Simulation summary

We ran r2SCAN+U on Mg<sub>4</sub>VO<sub>5</sub> (#87) and found that its OH adsorption free energy is -0.84 eV, its OER overpotential is 1.97 V, its Gibbs free energy change for converting adsorbed OH to adsorbed O is -0.03 eV and its absolute deviation of the OH* → O* reaction free energy from 1.6 eV is 1.63 eV.
We ran r2SCAN+U on Mn<sub>4</sub>Ta<sub>2</sub>O<sub>9</sub> (#165) and found that its OH adsorption free energy is 0.83 eV, its OER overpotential is 0.52 V, its Gibbs free energy change for converting adsorbed OH to adsorbed O is 1.75 eV and its absolute deviation of the OH* → O* reaction free energy from 1.6 eV is 0.15 eV.